## Al3C3Nb4Sc2 (C2/c, #15)
r2SCAN meta-GGA results
EFG Vzz (Sc): 2.99 ×10²¹ V/m²
η of the EFG at Sc: 0.25
unsigned quadrupole coupling constant (QCC) of Sc: 15.9 MHz
highest Sc NQR frequency: 3.38 MHz

## NbRuTa4 (Cmmm, #65)
r2SCAN meta-GGA results
bulk modulus B0: 223 GPa

## Al2CoIr2MnV2 (P-4m2, #115)
r2SCAN meta-GGA results
real part ε1 of the complex permittivity for 633 nm light: 8.4
Im(ε) at 633 nm: 18

## CaNbRu (P4/nmm)
r2SCAN meta-GGA results
mean atoms-in-molecules (AIM) basin volume for Ca: 16.4 Å^3
mean atoms-in-molecules (AIM) basin volume for Nb: 17.4 Å^3
mean atoms-in-molecules (AIM) basin volume for Ru: 35.6 Å^3

## AlF6GaV (P312, #149)
r2SCAN+U results
depth of the other spin channel's band edge below the valence band maximum: 2.46 eV
energy of the other spin channel's band edge above the conduction band minimum: 0.07 eV

## Ce3K3S8Ti (R-3m, #166)
r2SCAN+rVV10 results
saturation magnetization: 0.083 T
electron spin polarisation at εF: 100 %

## BBe2CsF2O3 (R32, #155)
r2SCAN meta-GGA results
Cs 5p orbital occupancy per atom: 5.9
VBM-referenced center of mass of the occupied Cs 5p partial DOS: -5.06 eV
B 2p orbital occupancy per atom: 1.1
VBM-referenced center of mass of the occupied B 2p partial DOS: -3.95 eV
O 2p orbital occupancy per atom: 5.0
VBM-referenced center of mass of the occupied O 2p partial DOS: -2.58 eV

## C3H5ClCu2N4S (C2/c, #15)
r2SCAN+rVV10 results
ratio of bulk modulus to shear modulus: 2.29
longitudinal acoustic velocity: 4.30 km s⁻¹
transverse acoustic velocity: 2.26 km s⁻¹
Debye-averaged speed of sound: 2.53 km s⁻¹
Debye temp.: 330 K
theoretical minimum κL: 0.94 W/m·K

## CaScF5 (Immm)
r2SCAN meta-GGA results
electron effective mass mn* (density of states): 12 m_0
effective density of states in the conduction band at 300 K: 1.1e+21 cm⁻³
energy separation between the two lowest conduction bands: 0.16 eV
hole effective mass: 6.4 m_0
hole DOS mass mdh: 6.7 m_0
Nv at 300 K: 4.3e+20 cm⁻³

## Ca2AlMoO5 (Cc)
r2SCAN meta-GGA results
site-averaged Mo spin moment (incl. induced contributions): 2.7 μ_B

## Br2Rb5Te2 (Cmce, #64)
r2SCAN+rVV10 results
magnitude of the spin contribution to the tellurium magnetic moment in the presence of SOC: 0.33 μ_B
spin contribution to the total magnetic moment with SOC: 0.97 μB per formula unit

## LuNbO4 (C2/m)
r2SCAN meta-GGA results
E_hull: 85 meV/atom
cohesive energy: 7.03 eV/atom
mass density: 6.21 g/cc

## Li2UZr2Se6 (C2/m)
r2SCAN meta-GGA results
U 6d partial density of states at the Fermi level per eV per U atom: 0.48
U 5f partial density of states at the Fermi level per eV per U atom: 0.43
Zr 4d partial density of states at the Fermi level per eV per Zr atom: 1.02
Se 4p partial density of states at the Fermi level per eV per Se atom: 0.087

## GaPtZr (P-62m, #189)
r2SCAN meta-GGA results
bulk modulus B0: 170 GPa

## BaInNi2 (R-3m, #166)
r2SCAN meta-GGA results
In 5p orbital occupancy per atom: 2.8
occupied In 5p band center relative to the Fermi level: -2.49 eV

## NbNiSe2 (P21/c, #14)
r2SCAN+rVV10 results
unsigned quadrupole coupling constant (QCC) of Nb: 62.7 MHz
highest Nb NQR frequency: 10.3 MHz